First-principles data

When Ba2NiHg [R3m] is calculated with r2SCAN, the lowest optical phonon at the zone centre (negative if imaginary) is 42.64 cm⁻¹.
When MgZrFe4 [F-43m] is calculated with EAM (force field), the volume is 14 Å³/atom.
When WSSe [P-3m1] (-0.8% biaxial strain parallel to (0001)) is calculated with GFN1-xTB (tight binding), the energy relative to the unstrained cell is 1.618 meV/atom and the mean in-plane stress, positive in tension is -1.822 GPa.
We ran HSE06 on Co3Ga2Al [P4/mmm] (remark: without LO-TO splitting) and found that its highest zone-center phonon frequency is 395 cm-1.